Crystal	Space group	Case	Method	Remark	Result
CrB-type ScGa	-	-	OFR2	-	density of states within about 0.2 eV of the Fermi level 0.807 states/eV per atom; mean Fermi velocity 3.097 10⁵ m/s
CuGaTi2O6	R3	Co substituting for Cu, 1 in 4	PBEsol	-	net spin moment of the cell 2 μB; largest spin moment on one atom 1.940 μB
PdCuZnAl	F$\bar{4}$3m	(110) face, slab thickness = 10.6 Å	PBEsol	-	surface energy 1.42 J/m2
MgHfAs$_{2}$	R3m	-	PBEsol	-	volume 20.4 Å³/atom
Zr$_{3}$ZnN	Cmcm	(110) face, slab thickness = 12.7 Å	r2SCAN	-	mean distance to the nearest neighbour 2.325 Å; distance between the film's outermost nuclei 11.66 Å; shortest distance between two atoms 2.063 Å
Ti$_{3}$AsSe$_{3}$	P6$_{3}$/m	(11$\bar{2}$0) face, slab thickness = 9.8 Å	LDA	doubtful: it includes the strain energy of another functional's geometry	surface energy 1.20 J/m2
Ir$_{5}$In$_{3}$	Cmmm	Zn$_{In}$ center (next to 2 In and 10 Ir), dopant: Zn, 16.7%	r2SCAN+rVV10	-	density of states within about 0.4 eV of the Fermi level 0.870 states/eV per atom
Ca$_{2}$NiTe$_{4}$O$_{10}$Cl$_{2}$	P$\bar{1}$	neutral Cl$_{i}$ center, simulation box of 38 atoms	M08-HX	-	calculated gap between filled and empty levels 4.397 eV; net spin moment of the cell 3 μB; largest spin moment on one atom 1.761 μB
Nb2IrCo3	P63/mmc	(10-10) surface, 8.2 Å film	LDA	doubtful: it includes the strain energy of another functional's geometry	surface energy 3.11 J/m2
AgCu$_{3}$In	P$\bar{1}$	neutral V$_{In}$ center, simulation box of 30 atoms	PBEsol	-	density of states within about 0.4 eV of the Fermi level 0.323 states/eV per atom
RbKAg2Te2	P-3m1	(11-20) surface, 7.1 Å film	MACE-MPA-0 (machine-learned potential)	-	surface energy 0.29 J/m2
TlHfSe$_{2}$Cl	P2$_{1}$/m	-	PET-MAD-S 1.6 (machine-learned potential)	without LO-TO splitting	top optical phonon 290 cm-1